Computed values

formula; space group; case; method; remark; result; observed
tetragonal Fe2YGeSi; No. 107; (001) biaxial strain, ε = +1.5%; MACE-MPA-0 (machine-learned potential); -; mean atomic volume 15.7 Å^3/atom; -
MnZn2CoSe4; P-42m; +0.75% uniaxial strain along [001]; GGA-PBEsol; doubtful; calculated band gap Eg 0.00 eV; -
tetragonal titanium tungsten antimonide (Ti5WSb2); No. 115; -; PET-OMat-S (machine-learned potential); -; mean atomic volume 17.4 Å^3/atom; -
orthorhombic scandium tin nitride (Sc2SnN3); No. 71; -; r²SCAN; -; wavenumber of the lowest-lying optical phonon at the Brillouin zone centre (negative if imaginary) 75.72 cm-1; -
rhombohedral magnesium tin selenide (MgSn4Se5); No. 166; (0001) biaxial strain, ε = +1%; PET-OMat-S (machine-learned potential); -; mean atomic volume 26.7 Å^3/atom; -
tetragonal intermetallic Ru2Ni; No. 139; -; SOGGA; -; "ρ0λ averaged over transport directions 4.867 10⁻¹⁶ Ω m²; resistivity–mean free path product in the basal plane 4.157 10⁻¹⁶ Ω m²; c-axis resistivity scaling figure of merit (ρ0λ) 7.394 10⁻¹⁶ Ω m²; Poisson's ratio (Hill) 0.269; longitudinal sound velocity vl (polycrystalline) 6.632 km s⁻¹; aggregate shear-wave velocity VS 3.728 km s⁻¹"; -
orthorhombic sodium palladium oxide (Na2Pd3O4); No. 71; ε_[001] = +2%, uniaxial; GGA-PBEsol; -; mean atomic volume 12.3 Å^3/atom; -
LN-type TiZnO3; -; ε_[1-100] = -0.8%, uniaxial; HSE; -; calculated band gap Eg 4.54 eV; unstrained TiZnO3 (R-3): band gap 3.1 eV
cubic intermetallic Ti3Rh; No. 223; -; PET-OMAD-S (machine-learned potential); doubtful: the cell is unstable against strain in DFT; "longitudinal sound velocity vl (polycrystalline) 5.308 km s⁻¹; aggregate shear-wave velocity VS 2.331 km s⁻¹; θD from elastic constants 316.2 K"; -
Ni2In; Fd-3m; -; GGA-PBEsol; without LO-TO splitting; ω_max(Γ) 335 cm-1; -
YGa3N4; I-42m; -; r²SCAN; -; total (electronic + ionic) dielectric constant 11.6; -
tetragonal magnesium silver gallium selenide (Mg2AgGaSe4); No. 121; [100]–[001] shear strain: +1.12%; GGA-PBEsol; -; "wavenumber of the lowest-lying optical phonon at the Brillouin zone centre (negative if imaginary) 42.35 cm-1; mean high-frequency relative permittivity 6.531; orientationally averaged refractive index in the long-wavelength limit 2.556"; -
rhombohedral Ga5N3As2; No. 160; (10-10) biaxial strain, ε = +2%; r2SCAN+D3(BJ)-ATM; -; calculated band gap Eg 0.00 eV; -
BeSiP2; I-42d; -; SOGGA; doubtful; "mean high-frequency relative permittivity 9.823; orientationally averaged refractive index in the long-wavelength limit 3.134"; -
K4ZnSb2; R-3m; -; PET-OMAD-S+D3(BJ) (machine-learned potential); -; bulk modulus 16 GPa; -
tetragonal calcium indium gallium nitride (Ca2InGaN2); No. 99; -; GGA-PBEsol; -; bulk modulus 80 GPa; -
In5P2As3; Cm; -; HSE; -; "shortest bond length from In to its first coordination sphere 2.560 Å; longest In–neighbour distance in the first coordination sphere 2.647 Å"; -
trigonal intermetallic Mo2Al; No. 164; -; RPA@r2SCAN; -; E_form -0.15 eV per atom; -
RbScO2; P63/mmc; +1% uniaxial strain along [1-100]; HSE; -; wavenumber of the lowest-lying optical phonon at the Brillouin zone centre (negative if imaginary) 67.38 cm-1; -
BaCo2Si2; I4/mmm; -; GGA-PBEsol; -; "density of states within about 0.2 eV of the Fermi energy 0.368 states/eV per atom; Voigt–Reuss–Hill shear modulus 51.33 GPa; Hill Young's modulus EH 126.2 GPa; elastic stiffness c11 164.2 GPa; elastic stiffness c12 60.61 GPa; elastic stiffness c13 54.27 GPa"; -
GaAl2N3; I4/mmm; -1.6% biaxial strain in the (001) plane; r²SCAN; -; "unit cell dimension a 2.854 Å; c 12.50 Å; mass per unit volume 5.405 g/cm^3; avg. NN distance rNN 2.018 Å; shortest bond length from Ga to its first coordination sphere 2.018 Å; longest Ga–neighbour distance in the first coordination sphere 2.120 Å"; -
orthorhombic GaAl3C2O2; No. 42; -; SCAN+rVV10; doubtful; directionally averaged hole effective mass (harmonic mean) 0.584 m₀; -
trigonal Hg3Se2Te; No. 156; fixed Cd3Se2Te cell; r²SCAN; -; wavenumber of the lowest-lying optical phonon at the Brillouin zone centre (negative if imaginary) 13.05 cm-1; -
trigonal Pb2SnSSe2; No. 164; -; optB88-vdW; -; mean atomic volume 28.9 Å^3/atom; -